{"compound": "TiTe₅", "space_group": "Cmcm", "method": "r2SCAN+rVV10", "E_f [eV/atom]": -0.41}
{"compound": "LaZr2Pt2", "space_group": "I4/mmm", "method": "DFT-r2SCAN", "volume [Å3/atom]": 23.6}
{"compound": "Na₄FrI₅", "space_group": "C2/m", "method": "r2SCAN+rVV10", "average volume of francium atoms by Bader partitioning [Å3]": 45.2, "average volume of sodium atoms by Bader partitioning [Å3]": 10.7, "average volume of iodine atoms by Bader partitioning [Å3]": 58.6}
{"compound": "TlGe₂VBr₈", "space_group": "P-3", "method": "DFT-HSE06", "theoretical smallest direct gap [eV]": 2.19, "theoretical fundamental gap including spin–orbit effects [eV]": 2.15}